Formula & Symmetry & Functional & Result \\
\hline
Pd$_{3}$AgAu$_{3}$ & No. 176 & r2SCAN & mean Pd Bader volume 15.7 Å3; mean Ag Bader volume 15.2 Å3; mean Au Bader volume 17.4 Å3 \\
YPdCuZn & No. 160 & r2SCAN & unscreened plasma frequency 5.80 eV; root-mean-square Fermi velocity 6.65 ×10⁵ m/s; ρ$_{0λ}$ product 10.7 ×10⁻¹⁶ Ω m²; lowest Drude plasma frequency 3.96 eV; largest principal plasma frequency 6.53 eV; resistivity–mean free path product along the best axis 8.78 ×10⁻¹⁶ Ω m² \\